Calculated properties

r2SCAN gives a Zn atom (bonded to 4 O; 3.26 Å from the defect) at an O vacancy (charge 0; the missing O was bonded to 2 In, 1 Ga and 1 Zn; nearest metals Ga at 1.5 Å, Zn at 1.8 Å, In at 2.0 Å, In at 2.5 Å and Zn at 3.3 Å) in non-crystalline InGaZnO4 formed by cooling at 3 kelvin per picosecond (remark: such values missed their lab check; a learned potential made the glass) a ⁶⁷Zn NQCC (C_Q) of 14.3 MHz and an electric-field-gradient (EFG) asymmetry η of 0.32.